Calculated properties

1. InGaBAs3 (space group P3m1), (11-20) surface, 7.8 Å film: DFT-PBEsol theoretical VBM–CBM gap 0.71 eV
2. HfGeO$_{4}$(001) (space group I4$_{1}$/a), 8.0 Å thin film: HSE06@PBE theoretical VBM–CBM gap 5.27 eV
3. wurtzite CuCl(11$\bar{2}$0), 7.5 Å thin film: DFT-PBEsol theoretical VBM–CBM gap 1.35 eV; vs lab value: bulk CuCl (γ): band gap 3.39 eV (0 K, direct)
4. NiCo$_{3}$H$_{4}$ (space group Pm$\bar{3}$m): vdW-DF-cx theoretical VBM–CBM gap 0.00 eV
5. SnGe$_{4}$STe$_{4}$ (space group Cm): HSE06@PBE theoretical VBM–CBM gap 0.59 eV
6. ThCr2Si2-type SrCo2P2 (space group I4/mmm), (101) surface, 7.1 Å film: WC theoretical VBM–CBM gap 0.00 eV
7. zinc-blende ZnSe (space group F-43m), (110) surface, 4.0 Å film: PBE+D3 theoretical VBM–CBM gap 2.65 eV; vs lab value: bulk ZnSe (F-43m): band gap 2.6 eV (0 K)
8. tetragonal HfO$_{2}$(100), 8.9 Å thin film: HSE06@PBE theoretical VBM–CBM gap 4.88 eV; vs lab value: bulk HfO2 (phase not stated): band gap 5.8 eV (approximate)
9. Ti2Mo2CN (space group Imm2), (100) surface, 6.3 Å film: DFT-PBE theoretical VBM–CBM gap 0.00 eV
10. GaInS$_{2}$ (space group P$\bar{3}$m1): PBE0@PBE theoretical VBM–CBM gap 2.49 eV
11. MoSeTe (space group P2$_{1}$/m): DFT-PBE theoretical VBM–CBM gap 0.00 eV
12. WNb(100) (space group Cmmm), 11.3 Å thin film: DFT-PBE theoretical VBM–CBM gap 0.00 eV